Computed values

Crystal	Symmetry	System	Theory	Remark	Result
monoclinic HfO2	P21/c	La on Hf's site next to Sn on Hf's site, charge -1, atom: O with 1 Sn at 1.97 Å, 1 Hf at 2.06 Å and 1 La at 2.26 Å, 2.0 Å from the defect	PBEsol ΔSCF on r2SCAN geometries	such values missed their lab check	core-level O 1s binding-energy shift (relative to the same site in the perfect crystal) -0.35 eV; core-level O 1s binding-energy shift (relative to the mean over O's sites in the perfect crystal) -0.59 eV
a-Ga-Zn-O (cation ratio Ga:Zn = 2:1)	-	O atom (neighbours Ga at 1.83 Å (which has 4 O), Ga at 1.84 Å (4 O), Zn at 1.94 Å (4 O); 2.25 Å from the defect) at an O vacancy (charge 0; the missing O was bonded to 2 Ga and 1 Zn; nearest metals Ga at 1.4 Å, Ga at 1.7 Å, Zn at 2.3 Å, Ga at 3.1 Å and Ga at 3.1 Å)	LAK ΔSCF on r2SCAN geometries	not checked against measurements; a learned potential made the glass	core-level O 1s binding-energy shift (relative to its element's mean in the defect-free film) 0.32 eV